Compound & Space group & Method & Remark & Formation energy [eV per atom] \\
\hline
Ru5InAl4 & P4/mmm & MS0 & doubtful: it includes the strain energy of another functional's geometry & -0.57 \\
Ca$_2$CoAu$_3$ & C2/m, No. 12 & PET-OMat-S (machine-learned potential) & - & -0.42 \\
MoReTe$_4$ & P$\bar{6}$m2, No. 187 & DFT (LDA) & doubtful: it includes the strain energy of another functional's geometry & -0.04 \\
Cs$_3$BiO$_4$ & Imm2, No. 44 & DFT-PBEsol & - & -1.30 \\
ordered W$_{1.5}$Mo$_{0.5}$CuGa$_5$ & P4/mmm, No. 123 & PET-OMat-S (machine-learned potential) & - & 0.06 \\
ZnAuAg3 & Cm & DFT-PBEsol & - & -0.06 \\
ordered Mg$_{0.5}$Cd$_{0.5}$S$_{0.5}$Te$_{0.25}$Se$_{0.25}$ & Pm, No. 6 & SCAN & doubtful: it includes the strain energy of another functional's geometry & -1.06 \\
ordered Hg$_{0.2}$Mg$_{0.8}$O & I4/mmm, No. 139 & DFT-PBEsol & - & -2.18 \\